Relaxed structures from a DFT study of Hf on Si's site at the 90° Shockley partial in Si (Fd-3m)

They can include metastable forms and reference structures, such as a clean host or a free molecule. Learned potentials proposed many of the starting structures, and made any amorphous part.

The defect in the dipole's cell (HfSi575, charge +1), relaxed in r2SCAN:
576
Lattice="18.8602 -18.9094 0.0129 21.0645 18.9094 -0.0214 0 0 15.3992" pbc="T T T"
Si 21.825 -15.348 0.016
Si 21.735 -12.989 0.014
Si 17.283 -12.208 0.011
Si 23.921 -12.16 0.016
Si 10.545 -9.874 0.01
Si 17.258 -9.842 0.012
Si 23.9 -9.817 0.016
Si 19.485 -9.056 0.015
Si 19.518 -6.695 0.02
Si 26.133 -6.697 0.018
Si 8.263 -5.883 0.006
Si 15.07 -5.901 0.009
Si 21.745 -5.905 0.021
Si 28.344 -5.93 0.042
Si 15.17 -3.534 0.011
Si 21.853 -3.547 0.025
Si 3.681 -2.755 0.012
Si 17.445 -2.761 0.016
Si 24.087 -2.756 0.024
Si 17.739 -0.412 0.023
Si 24.287 -0.398 0.044
Si 1.079 0.398 0.013
Si 19.977 0.396 0.013
Si 20.259 2.746 0.018
Si 26.976 2.745 0.025
Si 7.338 2.791 0.003
Si 13.744 2.891 0.024
Si 29.318 3.396 0.016
Si 22.506 3.546 0.021
Si 15.955 3.597 0.016
Si 29.352 5.805 0.009
Si 16.02 5.931 0.015
Si 22.618 5.905 0.012
Si 31.598 6.629 -0.013
Si 18.229 6.706 0.009
Si 24.861 6.683 0.015
Si 24.895 9.05 0.004
Si 11.646 9.062 -0.002
Si 18.253 9.054 0.005
Si 13.861 9.799 0.032
Si 20.459 9.849 -0.001
Si 27.131 9.83 0.009
Si 20.426 12.206 -0.01
Si 27.107 12.206 -0.004
Si 22.634 12.997 -0.01
Si 22.536 15.357 -0.018
Si 28.402 -3.584 0.068
Si 30.611 -2.859 0.147
Si 3.344 -0.396 0.072
Si 7.628 0.428 0.071
Si 26.5 0.43 0.116
Si 13.846 12.125 0.065
Si 13.349 0.609 0.271
Si 31.106 -0.596 0.602
Si 11.134 0.615 1.26
Si 33.31 -0.601 1.626
Si 11.722 -3.426 1.808
Si 10.576 2.866 1.765
Si 16.313 -16.149 1.921
Si 18.517 -15.347 1.933
Si 18.417 -12.989 1.933
Si 25.022 -12.958 1.927
Si 13.89 -12.26 1.928
Si 20.626 -12.2 1.936
Si 13.89 -9.867 1.926
Si 20.596 -9.842 1.937
Si 27.189 -9.819 1.916
Si 16.13 -9.066 1.939
Si 29.408 -9.097 1.935
Si 9.432 -9.043 1.936
Si 22.804 -9.043 1.942
Si 29.408 -6.777 1.947
Si 16.166 -6.69 1.945
Si 22.834 -6.692 1.945
Si 9.438 -6.637 1.927
Si 18.413 -5.912 1.946
Si 25.049 -5.91 1.942
Si 11.69 -5.826 1.869
Si 4.836 -3.531 1.941
Si 33.75 -2.887 1.908
Si 14.06 -2.704 1.916
Si 37.695 0.4 1.872
Si 16.969 2.746 1.944
Si 4.072 2.762 1.93
Si 32.722 3.376 1.908
Si 19.193 3.542 1.946
Si 6.225 3.608 1.906
Si 12.711 3.727 1.928
Si 32.714 5.793 1.908
Si 19.3 5.898 1.936
Si 25.977 5.897 1.946
Si 12.735 6.034 1.938
Si 28.249 6.626 1.949
Si 14.956 6.722 1.942
Si 21.522 6.698 1.936
Si 8.342 6.767 1.869
Si 28.268 9.028 1.931
Si 21.559 9.059 1.927
Si 17.159 9.842 1.929
Si 23.783 9.849 1.926
Si 17.125 12.187 1.92
Si 23.759 12.215 1.918
Si 19.316 12.989 1.915
Si 25.982 13.013 1.919
Si 19.214 15.341 1.899
Si 21.4 16.145 1.904
Si 21.071 18.503 1.902
Si 31.606 -6.025 2.014
Si 25.138 -3.558 1.953
Si 18.519 -3.548 1.954
Si 20.768 -2.754 1.951
Si 27.35 -2.785 1.986
Si 7.06 -2.705 1.953
Si 14.529 -0.375 2.018
Si 20.987 -0.398 1.968
Si 27.571 -0.426 1.981
Si 4.476 0.415 1.993
Si 16.749 0.393 1.974
Si 23.223 0.41 1.959
Si 30.37 2.637 2.01
Si 23.596 2.754 1.95
Si 25.882 3.531 1.965
Si 14.964 9.047 1.951
Si 31.587 -3.702 2.068
Si 6.789 -0.339 2.105
Si 29.789 0.328 2.286
Si 11.234 -0.343 3.467
Si 34.273 0.339 3.621
Si 9.467 3.683 3.7
Si 15.062 -13.011 3.848
Si 26.09 -9.07 3.848
Si 12.777 -9.032 3.843
Si 12.794 -6.633 3.825
Si 10.661 -2.649 3.756
Si 36.577 -0.414 3.754
Si 1.094 0.405 3.827
Si 33.986 2.702 3.802
Si 13.684 2.78 3.835
Si 36.208 3.532 3.818
Si 9.449 6.007 3.771
Si 31.607 6.635 3.842
Si 18.245 9.033 3.849
Si 27.15 9.869 3.845
Si 20.421 12.195 3.84
Si 27.149 12.259 3.839
Si 22.627 12.987 3.841
Si 22.523 15.345 3.829
Si 18.115 16.147 3.82
Si 19.641 -16.145 3.858
Si 21.83 -15.343 3.866
Si 21.731 -12.991 3.862
Si 17.286 -12.214 3.856
Si 23.924 -12.194 3.861
Si 10.548 -9.87 3.856
Si 23.89 -9.85 3.863
Si 17.262 -9.848 3.859
Si 19.488 -9.061 3.862
Si 19.523 -6.701 3.866
Si 26.096 -6.741 3.864
Si 28.311 -6.039 3.867
Si 15.056 -5.873 3.868
Si 21.747 -5.905 3.869
Si 8.326 -5.801 3.86
Si 28.334 -3.732 3.884
Si 34.823 -3.611 3.854
Si 15.13 -3.496 3.879
Si 21.85 -3.549 3.873
Si 8.312 -3.387 3.852
Si 3.66 -2.764 3.856
Si 24.075 -2.756 3.874
Si 17.424 -2.748 3.883
Si 3.328 -0.404 3.86
Si 24.284 -0.4 3.872
Si 13.43 0.423 3.911
Si 19.961 0.4 3.921
Si 26.503 0.38 3.87
Si 26.981 2.71 3.9
Si 20.262 2.75 3.876
Si 7.292 2.893 3.858
Si 15.905 3.538 3.865
Si 22.509 3.552 3.874
Si 29.354 5.827 3.904
Si 16.001 5.886 3.862
Si 22.624 5.915 3.863
Si 18.212 6.681 3.859
Si 24.867 6.704 3.863
Si 11.643 6.77 3.859
Si 11.642 9.09 3.866
Si 24.909 9.076 3.852
Si 13.864 9.803 3.876
Si 20.451 9.837 3.852
Si 13.853 12.126 3.899
Si 16.029 12.955 3.851
Si 30.475 -2.881 3.999
Si 17.703 -0.396 3.95
Si 29.32 3.427 3.959
Si 7.7 0.603 4.122
Si 29.914 -0.628 4.487
Si 9.903 0.605 5.126
Si 27.728 -0.612 5.579
Si 10.443 2.849 5.633
Si 11.712 -3.434 5.742
Si 33.452 -0.424 5.652
Si 37.7 0.398 5.68
Si 8.356 6.748 5.721
Si 19.226 15.345 5.746
Si 21.103 18.512 5.729
Si 16.298 -16.153 5.769
Si 18.507 -15.356 5.782
Si 18.411 -12.996 5.785
Si 25.02 -12.943 5.8
Si 13.942 -12.204 5.774
Si 20.621 -12.207 5.789
Si 20.589 -9.85 5.79
Si 13.917 -9.828 5.766
Si 27.196 -9.827 5.769
Si 22.797 -9.058 5.787
Si 29.403 -9.065 5.802
Si 9.432 -9.041 5.782
Si 16.153 -9.047 5.782
Si 16.185 -6.68 5.783
Si 22.822 -6.711 5.795
Si 29.405 -6.742 5.811
Si 9.437 -6.642 5.782
Si 31.616 -6.014 5.828
Si 18.43 -5.906 5.791
Si 25.033 -5.94 5.79
Si 11.684 -5.831 5.763
Si 25.099 -3.603 5.8
Si 4.819 -3.548 5.775
Si 18.54 -3.547 5.796
Si 27.308 -2.892 5.793
Si 33.718 -2.792 5.757
Si 7.03 -2.707 5.768
Si 14.02 -2.697 5.826
Si 20.792 -2.75 5.804
Si 21.066 -0.399 5.823
Si 4.311 0.408 5.815
Si 23.306 0.408 5.819
Si 16.952 2.743 5.799
Si 4.074 2.774 5.78
Si 23.6 2.76 5.8
Si 19.184 3.539 5.796
Si 25.871 3.539 5.801
Si 32.864 3.511 5.761
Si 6.233 3.63 5.802
Si 12.656 3.582 5.762
Si 12.702 5.928 5.771
Si 19.296 5.898 5.787
Si 25.972 5.906 5.79
Si 32.786 5.885 5.761
Si 14.922 6.672 5.782
Si 21.521 6.693 5.787
Si 28.224 6.688 5.79
Si 14.952 9.005 5.784
Si 21.558 9.054 5.778
Si 28.257 9.067 5.776
Si 17.152 9.809 5.772
Si 23.782 9.843 5.778
Si 17.134 12.152 5.758
Si 23.753 12.207 5.767
Si 19.316 12.987 5.761
Si 25.976 12.997 5.765
Si 21.412 16.149 5.754
Si 31.596 -3.689 5.864
Si 6.522 -0.373 5.881
Si 16.58 0.402 5.872
Si 30.639 2.686 5.855
Si 14.259 -0.336 5.961
Si 31.272 0.375 6.072
Si 9.81 -0.374 7.312
Si 34.832 -3.639 7.649
Si 10.411 -2.681 7.598
Si 36.732 -0.409 7.638
Si 26.804 0.358 7.589
Si 34.525 0.37 7.565
Si 9.462 3.674 7.592
Si 9.439 5.997 7.648
Si 19.634 -16.148 7.712
Si 21.826 -15.348 7.717
Si 15.072 -12.992 7.705
Si 21.735 -12.989 7.715
Si 17.294 -12.2 7.712
Si 23.922 -12.16 7.716
Si 10.553 -9.854 7.708
Si 17.266 -9.833 7.713
Si 23.901 -9.817 7.716
Si 12.79 -9.047 7.693
Si 19.492 -9.049 7.716
Si 26.109 -9.037 7.695
Si 12.819 -6.663 7.675
Si 19.528 -6.688 7.721
Si 26.135 -6.696 7.713
Si 8.263 -5.882 7.707
Si 15.075 -5.895 7.71
Si 21.758 -5.896 7.722
Si 28.347 -5.933 7.735
Si 28.405 -3.588 7.743
Si 8.186 -3.508 7.697
Si 15.173 -3.529 7.713
Si 21.873 -3.536 7.733
Si 3.682 -2.755 7.715
Si 17.448 -2.758 7.72
Si 24.115 -2.743 7.729
Si 17.746 -0.409 7.734
Si 24.476 -0.4 7.683
Si 1.075 0.398 7.72
Si 19.988 0.397 7.728
Si 20.263 2.748 7.722
Si 27.038 2.722 7.685
Si 34.021 2.708 7.687
Si 7.336 2.791 7.703
Si 13.741 2.892 7.724
Si 22.511 3.545 7.726
Si 29.339 3.486 7.695
Si 15.951 3.599 7.718
Si 36.229 3.551 7.688
Si 16.018 5.933 7.715
Si 22.62 5.905 7.715
Si 29.361 5.868 7.692
Si 11.643 6.742 7.692
Si 18.226 6.709 7.71
Si 24.863 6.682 7.719
Si 31.615 6.658 7.683
Si 11.643 9.067 7.701
Si 18.252 9.055 7.704
Si 24.896 9.051 7.707
Si 13.867 9.78 7.705
Si 27.13 9.835 7.709
Si 20.459 9.852 7.7
Si 13.86 12.099 7.71
Si 20.426 12.208 7.691
Si 27.106 12.21 7.697
Si 16.037 12.932 7.671
Si 22.635 13 7.692
Si 22.537 15.359 7.686
Si 18.123 16.135 7.666
Si 30.619 -2.873 7.821
Si 3.342 -0.396 7.776
Si 7.625 0.428 7.771
Si 13.342 0.61 7.973
Si 31.174 -0.617 8.217
Si 11.129 0.615 8.961
Si 33.339 -0.62 9.311
Si 11.721 -3.425 9.509
Si 10.574 2.867 9.466
Si 16.315 -16.147 9.631
Si 18.519 -15.345 9.638
Si 18.419 -12.986 9.636
Si 25.022 -12.957 9.627
Si 13.904 -12.242 9.629
Si 20.629 -12.195 9.638
Si 13.899 -9.853 9.626
Si 20.603 -9.836 9.638
Si 27.188 -9.818 9.616
Si 16.138 -9.057 9.64
Si 29.402 -9.087 9.642
Si 9.434 -9.039 9.638
Si 22.814 -9.034 9.642
Si 29.409 -6.761 9.649
Si 16.173 -6.682 9.646
Si 22.851 -6.679 9.646
Si 9.438 -6.635 9.627
Si 18.421 -5.905 9.647
Si 25.073 -5.894 9.642
Si 11.69 -5.824 9.569
Si 4.835 -3.532 9.644
Si 33.778 -2.907 9.587
Si 14.059 -2.703 9.615
Si 21.07 -0.398 9.647
Si 27.696 -0.389 9.632
Si 23.355 0.393 9.614
Si 37.694 0.401 9.603
Si 23.629 2.745 9.639
Si 4.072 2.763 9.632
Si 16.967 2.751 9.646
Si 32.755 3.42 9.602
Si 19.192 3.545 9.645
Si 25.92 3.493 9.637
Si 6.225 3.609 9.607
Si 12.709 3.728 9.628
Si 32.731 5.825 9.606
Si 19.299 5.901 9.636
Si 25.993 5.873 9.632
Si 12.734 6.035 9.637
Si 28.253 6.637 9.649
Si 14.953 6.729 9.64
Si 21.522 6.699 9.636
Si 8.342 6.767 9.569
Si 28.269 9.035 9.631
Si 14.961 9.055 9.644
Si 21.558 9.06 9.628
Si 17.158 9.843 9.627
Si 23.783 9.85 9.627
Si 17.123 12.186 9.618
Si 23.758 12.215 9.62
Si 19.315 12.99 9.616
Si 25.982 13.011 9.623
Si 19.211 15.342 9.603
Si 21.398 16.147 9.608
Si 21.07 18.505 9.617
Si 31.638 -6.108 9.664
Si 31.65 -3.815 9.67
Si 18.529 -3.542 9.654
Si 25.179 -3.537 9.661
Si 27.414 -2.76 9.683
Si 7.06 -2.705 9.655
Si 20.783 -2.748 9.651
Si 14.527 -0.374 9.717
Si 4.475 0.415 9.696
Si 16.744 0.397 9.674
Si 30.408 2.757 9.66
Si 6.788 -0.339 9.806
Si 30.027 0.454 9.874
Si 11.232 -0.343 11.167
Si 34.201 0.313 11.358
Si 9.467 3.683 11.401
Si 26.105 -9.052 11.55
Si 12.777 -9.032 11.544
Si 12.795 -6.632 11.525
Si 10.661 -2.65 11.456
Si 36.531 -0.418 11.468
Si 1.096 0.406 11.537
Si 33.964 2.687 11.511
Si 13.684 2.781 11.534
Si 36.191 3.524 11.523
Si 9.449 6.008 11.471
Si 31.607 6.635 11.545
Si 24.913 9.065 11.547
Si 20.416 12.196 11.542
Si 27.15 12.254 11.543
Si 22.624 12.987 11.542
Si 22.519 15.345 11.533
Si 18.104 16.147 11.523
Si 19.643 -16.142 11.562
Si 21.832 -15.339 11.568
Si 15.055 -13.017 11.551
Si 21.735 -12.985 11.563
Si 17.281 -12.217 11.559
Si 23.93 -12.185 11.562
Si 10.549 -9.87 11.558
Si 17.262 -9.85 11.56
Si 23.901 -9.836 11.564
Si 19.489 -9.06 11.563
Si 19.528 -6.699 11.565
Si 26.119 -6.714 11.569
Si 28.338 -5.994 11.589
Si 15.057 -5.871 11.567
Si 21.755 -5.901 11.569
Si 8.325 -5.804 11.561
Si 28.429 -3.666 11.608
Si 34.815 -3.618 11.561
Si 15.131 -3.495 11.576
Si 21.862 -3.545 11.572
Si 8.312 -3.388 11.553
Si 30.713 -3.003 11.616
Si 3.657 -2.764 11.559
Si 24.095 -2.755 11.574
Si 17.425 -2.746 11.577
Si 3.329 -0.404 11.565
Si 17.721 -0.396 11.633
Si 24.361 -0.408 11.57
Si 13.428 0.423 11.609
Si 19.99 0.397 11.588
Si 26.605 0.366 11.609
Si 20.272 2.749 11.566
Si 27.011 2.712 11.597
Si 7.292 2.894 11.558
Si 15.902 3.547 11.565
Si 22.521 3.544 11.558
Si 29.356 5.827 11.601
Si 15.996 5.898 11.564
Si 22.63 5.909 11.555
Si 18.21 6.685 11.559
Si 24.876 6.688 11.551
Si 11.643 6.771 11.559
Si 18.241 9.037 11.551
Si 11.641 9.092 11.567
Si 13.866 9.801 11.579
Si 20.449 9.839 11.552
Si 27.153 9.861 11.551
Si 13.854 12.121 11.603
Si 16.028 12.95 11.551
Si 29.34 3.43 11.656
Si 7.702 0.604 11.822
Hf 29.252 -0.917 11.906
Si 9.905 0.606 12.826
Si 10.445 2.85 13.333
Si 11.712 -3.436 13.441
Si 33.265 -0.454 13.363
Si 37.677 0.39 13.382
Si 8.356 6.749 13.421
Si 21.088 18.511 13.43
Si 16.287 -16.158 13.471
Si 18.499 -15.358 13.483
Si 18.408 -12.997 13.486
Si 25.021 -12.942 13.5
Si 13.92 -12.226 13.475
Si 20.62 -12.206 13.489
Si 13.907 -9.845 13.467
Si 20.591 -9.848 13.49
Si 27.196 -9.827 13.47
Si 16.143 -9.057 13.481
Si 22.801 -9.052 13.488
Si 29.401 -9.065 13.5
Si 9.431 -9.049 13.484
Si 16.179 -6.687 13.481
Si 22.829 -6.701 13.496
Si 29.411 -6.74 13.527
Si 9.436 -6.647 13.483
Si 18.425 -5.911 13.488
Si 25.044 -5.925 13.495
Si 11.683 -5.834 13.463
Si 18.535 -3.551 13.49
Si 25.131 -3.585 13.494
Si 4.82 -3.549 13.475
Si 20.786 -2.752 13.495
Si 27.335 -2.802 13.536
Si 33.711 -2.793 13.464
Si 7.03 -2.707 13.468
Si 14.02 -2.698 13.524
Si 21.061 -0.401 13.5
Si 4.317 0.409 13.515
Si 23.297 0.41 13.49
Si 30.591 2.574 13.547
Si 16.955 2.744 13.493
Si 4.076 2.775 13.48
Si 23.597 2.759 13.493
Si 19.188 3.537 13.487
Si 25.869 3.533 13.495
Si 32.809 3.46 13.466
Si 6.235 3.631 13.502
Si 12.658 3.581 13.461
Si 32.76 5.846 13.463
Si 12.704 5.927 13.469
Si 19.297 5.897 13.483
Si 25.972 5.9 13.486
Si 14.92 6.684 13.489
Si 21.524 6.689 13.48
Si 28.23 6.663 13.501
Si 14.945 9.022 13.501
Si 28.26 9.049 13.482
Si 21.558 9.051 13.474
Si 17.149 9.813 13.476
Si 23.783 9.837 13.473
Si 17.125 12.155 13.466
Si 23.754 12.202 13.464
Si 19.309 12.988 13.464
Si 25.976 12.995 13.465
Si 19.212 15.346 13.451
Si 21.402 16.148 13.456
Si 31.627 -6.042 13.556
Si 31.611 -3.733 13.608
Si 6.525 -0.373 13.581
Si 16.587 0.402 13.557
Si 27.542 -0.455 13.688
Si 14.264 -0.337 13.654
Si 30.968 0.185 13.725
Si 9.812 -0.374 15.012
Si 34.448 0.345 15.226
Si 10.412 -2.681 15.298
Si 36.678 -0.414 15.326
Si 9.464 3.674 15.292
Si 9.441 5.998 15.348
Si 19.635 -16.148 15.408
Si 15.06 -13.006 15.404
Si 12.781 -9.06 15.393
Si 26.108 -9.037 15.395
Si 12.814 -6.672 15.374
Si 34.809 -3.633 15.367
Si 8.187 -3.509 15.396
Si 33.991 2.684 15.384
Si 36.203 3.537 15.386
Si 11.646 6.739 15.389
Si 16.029 12.939 15.382
Si 18.105 16.136 15.373
